## indium monotelluride (space group #187)
PBE+D3(BJ) results
G_Hill: 13.50 GPa
Young's modulus (Voigt–Reuss–Hill average): 33.99 GPa
c11: 50.38 GPa
c12: 17.96 GPa
c13: 12.11 GPa

## F2SSn (space group #123)
PET-OMAD-S (machine-learned potential) results
G_Hill: 35.07 GPa
Young's modulus (Voigt–Reuss–Hill average): 88.39 GPa
c11: 182.4 GPa
c12: 1.91 GPa
c13: 0.76 GPa
c33: 180.9 GPa